Computed values

Calculations on Mo replacing Co at the coincidence interface between the Si-terminated (111) face of CoSi2 and a graphene bilayer (ground-state site, one solute per 1.10 nm², 3:7 surface-cell ratio, relative rotation 10.9°, graphene under 0.1% and 0.1% strain) with r²SCAN+rVV10 (remark: an idealized interface, with no sites tried inside the graphene; a lower, rearranged form isn't counted) yield a smallest Mo-Si spacing around the Mo solute of 2.36 angstrom, a smallest Mo-Co spacing around the Mo solute of 3.20 angstrom, a Bader charge of the molybdenum solute of 0.07 e and a volume of the Voronoi polyhedron around the Mo solute of 16.9 Å3.